Calculated properties

With PBE+D4, we obtain for Ga2AlPAs2 (No. 119) a mean electron mass of 0.08 electron masses. With rVV10, we obtain for Ba2SnGeF8 (P4mm) a mean electron mass of 0.67 electron masses. Calculations on ordered In0.75Ga0.25Se (No. 156) with PBEsol+D3(BJ) (remark: doubtful: the gap is so narrow that the bands may be inverted) yield a mean electron mass of 0.06 electron masses. With DFT (PBE), we obtain for CuPt-ordered Ga2PAs (R3m) a mean electron mass of 0.06 electron masses.